DFT results

- SiO2 on 4H-SiC(1-100), added C atom (bonded to 1 O at 1.15 Å and 1 C at 1.29 Å with an angle of 175°; 1.6 Å into the amorphous SiO2 from the interface) at interstitial C (charge +2; 1.6 Å into the amorphous SiO2 from the interface) in a stack: HSE06 (remark: one small model of the interface; includes a wider rearrangement of the stack; atoms move off their sites) intrinsic-atomic-orbital (IAO) charge of C (ground state) 0.48 e